According to r²SCAN+SOC, holes in Bi2Sn2Te5 (P-3m1) (remark: The undoped crystal's own electrons and holes change the coefficient by 10 μV/K or more up to 10¹⁹ per cm³ at 300 K, up to 10²⁰ at 600 K and up to 10²⁰ at 900 K, and the second set's often at heavier doping and lower temperature too. Those values hang on the overlap, and on giving electrons and holes the same relaxation time. r2SCAN can close a real gap. HSE06 gives these bands no gap) has a highest power factor over relaxation time (900 K) of 63 ×10¹⁰ W/(m K² s).
At the HSE06+SOC level, free carriers (electrons) in AgMgVO4 (Pnma) shows a highest power factor over relaxation time (300 K) of 6.0 ×10¹⁰ W/(m K² s) and a highest power factor over relaxation time (600 K) of 13 ×10¹⁰ W/(m K² s).
According to r²SCAN+SOC, holes in Zn5Se4S (P3m1) has a highest power factor over relaxation time (with a coefficient of at least 100 microvolt per K, 300 K) of 2.6 ×10¹⁰ W/(m K² s) and a highest power factor over relaxation time (with a coefficient of at least 100 microvolt per K, 600 K) of 12 ×10¹⁰ W/(m K² s).
At the HSE06+SOC level, free carriers (electrons) in Mg3V2O8 (Cmce) (remark: The electrons are so heavy that they may hop rather than move in bands, which the calculation assumes) shows a highest power factor over relaxation time (600 K) of 13 ×10¹⁰ W/(m K² s) and a highest power factor over relaxation time (900 K) of 12 ×10¹⁰ W/(m K² s).
According to r²SCAN+SOC, free carriers (electrons) in Ge3SeS2 (P21/m) (remark: The undoped crystal's own electrons and holes change the coefficient by 10 μV/K or more up to 10¹⁹ per cm³ at 900 K, and the second set's often at heavier doping and lower temperature too. Those values hang on the gap, and on giving electrons and holes the same relaxation time. r2SCAN usually makes a gap too narrow. HSE06 gives these bands a gap of 0.88 eV) has a highest power factor over relaxation time (900 K) of 100 ×10¹⁰ W/(m K² s).
According to r²SCAN+SOC, holes in calcium-ferrite-type CaGa2O4 has a highest power factor over relaxation time (600 K) of 24 ×10¹⁰ W/(m K² s) and a highest power factor over relaxation time (900 K) of 29 ×10¹⁰ W/(m K² s).
At the HSE06+SOC level, holes in LaAlTeO6 (P-31c) shows a highest power factor over relaxation time (300 K) of 21 ×10¹⁰ W/(m K² s), a highest power factor over relaxation time (600 K) of 28 ×10¹⁰ W/(m K² s) and a highest power factor over relaxation time (900 K) of 30 ×10¹⁰ W/(m K² s).
At the HSE06+SOC level, free carriers (electrons) in sulvanite-type Cu3VTe4 (P-43m) shows a highest power factor over relaxation time (300 K) of 16 ×10¹⁰ W/(m K² s), a highest power factor over relaxation time (600 K) of 35 ×10¹⁰ W/(m K² s) and a highest power factor over relaxation time (900 K) of 47 ×10¹⁰ W/(m K² s).
At the HSE06+SOC level, holes in WMo2Se4S2 (P3m1) shows a highest power factor over relaxation time (300 K) of 7.0 ×10¹⁰ W/(m K² s), a highest power factor over relaxation time (600 K) of 18 ×10¹⁰ W/(m K² s) and a highest power factor over relaxation time (900 K) of 32 ×10¹⁰ W/(m K² s).
According to r²SCAN+SOC, free carriers (electrons) in anti-K2NiF4-type Ba4Sb2O (remark: The undoped crystal's own electrons and holes change the coefficient by 10 μV/K or more up to 10¹⁸ per cm³ at 900 K, and the second set's often at heavier doping and lower temperature too. Those values hang on the gap, and on giving electrons and holes the same relaxation time. r2SCAN usually makes a gap too narrow. HSE06 gives these bands a gap of 0.95 eV) has a highest power factor over relaxation time (600 K) of 12 ×10¹⁰ W/(m K² s) and a highest power factor over relaxation time (900 K) of 25 ×10¹⁰ W/(m K² s).
According to r²SCAN+SOC, electrons in Sr5Bi2Te2S6 (P-3m1) (remark: The undoped crystal's own electrons and holes change the coefficient by 10 μV/K or more up to 10¹⁸ per cm³ at 600 K and up to 10¹⁸ at 900 K, and the second set's often at heavier doping and lower temperature too. Those values hang on the gap, and on giving electrons and holes the same relaxation time. r2SCAN usually makes a gap too narrow. HSE06 gives these bands a gap of 0.61 eV) has a highest power factor over relaxation time (300 K) of 1.9 ×10¹⁰ W/(m K² s), a highest power factor over relaxation time (600 K) of 3.3 ×10¹⁰ W/(m K² s) and a highest power factor over relaxation time (900 K) of 5.4 ×10¹⁰ W/(m K² s).
According to r²SCAN+SOC, holes in CaMgGeO4 (Pnma) has a highest power factor over relaxation time (300 K) of 13 ×10¹⁰ W/(m K² s), a highest power factor over relaxation time (600 K) of 18 ×10¹⁰ W/(m K² s) and a highest power factor over relaxation time (900 K) of 19 ×10¹⁰ W/(m K² s).
According to HSE06+SOC, free carriers (electrons) in Ba3Bi2Te2S4 (R-3m) has a highest power factor over relaxation time (with a coefficient of at least 100 microvolt per K, 600 K) of 4.3 ×10¹⁰ W/(m K² s) and a highest power factor over relaxation time (with a coefficient of at least 100 microvolt per K, 900 K) of 6.3 ×10¹⁰ W/(m K² s).
At the r²SCAN+SOC level, holes in CaAgAlF6 (P-31c) (remark: The holes are so heavy that they may hop rather than move in bands, which the calculation assumes) shows a highest power factor over relaxation time (300 K) of 13 ×10¹⁰ W/(m K² s).
According to HSE06+SOC, holes in SrY2S4 (Cmcm) has a highest power factor over relaxation time (600 K) of 16 ×10¹⁰ W/(m K² s) and a highest power factor over relaxation time (900 K) of 29 ×10¹⁰ W/(m K² s).
According to r²SCAN+SOC, holes in Ba3Zn6Si4TeO20 (C2/m) has a highest power factor over relaxation time (900 K) of 9.5 ×10¹⁰ W/(m K² s).
At the r²SCAN+SOC level, free carriers (electrons) in Bi2Ge2Se5 (P-3m1) (remark: The undoped crystal's own electrons and holes change the coefficient by 10 μV/K or more up to 10¹⁹ per cm³ at 600 K and up to 10²⁰ at 900 K, and the second set's often at heavier doping and lower temperature too. Those values, of which some even have their sign reversed, hang on the gap, and on giving electrons and holes the same relaxation time. r2SCAN usually makes a gap too narrow. HSE06 gives these bands a gap of 0.39 eV) shows a highest power factor over relaxation time (300 K) of 7.6 ×10¹⁰ W/(m K² s), a highest power factor over relaxation time (600 K) of 25 ×10¹⁰ W/(m K² s) and a highest power factor over relaxation time (900 K) of 41 ×10¹⁰ W/(m K² s).
According to r²SCAN+SOC, holes in CdZn4S5 (P3m1) has a highest power factor over relaxation time (with a coefficient of at least 100 microvolt per K, 600 K) of 7.3 ×10¹⁰ W/(m K² s).
At the HSE06+SOC level, free carriers (electrons) in epsilon-InSe (P-6m2) shows a highest power factor over relaxation time (900 K) of 12 ×10¹⁰ W/(m K² s).
At the r²SCAN+SOC level, holes in BaMgSnSb2 (Cmc21) (remark: The undoped crystal's own electrons and holes change the coefficient by 10 μV/K or more up to 10²¹ per cm³ at 300 K, up to 10²¹ at 600 K and up to 10²¹ at 900 K, and the second set's often at heavier doping and lower temperature too. Those values, of which some even have their sign reversed, hang on the overlap, and on giving electrons and holes the same relaxation time. r2SCAN can close a real gap. HSE06 gives these bands no gap) shows a highest power factor over relaxation time (300 K) of 0.28 ×10¹⁰ W/(m K² s).
According to HSE06+SOC, holes in LuN (Fm-3m) has a highest power factor over relaxation time (300 K) of 7.5 ×10¹⁰ W/(m K² s), a highest power factor over relaxation time (600 K) of 26 ×10¹⁰ W/(m K² s) and a highest power factor over relaxation time (900 K) of 55 ×10¹⁰ W/(m K² s).
At the HSE06+SOC level, electrons in Ge2Sb2Se5 (P-3m1) shows a highest power factor over relaxation time (600 K) of 44 ×10¹⁰ W/(m K² s) and a highest power factor over relaxation time (900 K) of 73 ×10¹⁰ W/(m K² s).
At the r²SCAN+SOC level, free carriers (electrons) in Aurivillius-phase Bi2W2O9 (Pbcn) shows a highest power factor over relaxation time (300 K) of 8.3 ×10¹⁰ W/(m K² s), a highest power factor over relaxation time (600 K) of 16 ×10¹⁰ W/(m K² s) and a highest power factor over relaxation time (900 K) of 26 ×10¹⁰ W/(m K² s).
According to r²SCAN+SOC, free carriers (electrons) in orthorhombic Ba2SiO4 (Pnma) has a highest power factor over relaxation time (300 K) of 5.7 ×10¹⁰ W/(m K² s), a highest power factor over relaxation time (600 K) of 21 ×10¹⁰ W/(m K² s) and a highest power factor over relaxation time (900 K) of 38 ×10¹⁰ W/(m K² s).